First-principles data

Ru(0001) with one hcp-bound O atom per four top-layer Ru atoms (2×2 periodicity), surface Ru atom (bonded to O and 9 Ru, and to 2 C of the adsorbate; 0.9 Å below the adsorbate-free surface's top heavy atom; one of 3 alike) beside intact adsorbed benzene, surface concentration Γ = 0.99 nm⁻²
functional: RPBE ΔSCF on r2SCAN+rVV10 geometries
remark: its lab check passed, but had no case like this
BE(Ru 3d5/2) relative to the Fermi edge with single-line experimental calibration: 280.07 eV
Ru 3d5/2 BE shift from the substrate signal: 0.08 eV

intermediate in the aqueous cleavage of the Ge-Si bond of Ge(SiH3)(OH)2-SiH3 (a cluster model of SiGe) by HF with HCl, 3 further explicit waters, etchant at 1 mol/L, its parts already together, associative path; at this point: adduct
functional: B3LYP-D4/C-PCM
Ge–Si distance to the leaving group: 2.401 angstrom
Ge–F bond distance (new bond): 1.875 angstrom
new bond–leaving group bond angle: 101 deg